Computed values

formula & symmetry & theory & remark & ΔE_mix vs. P63/mmc RbVBr3 and P63/mmc RbVCl3 [meV per atom] \\
\hline
Rb2V2BrCl5 & Amm2 & DFT-HSE06 & not the ground state; doubtful: it includes the strain energy of another functional's geometry & 18.96 \\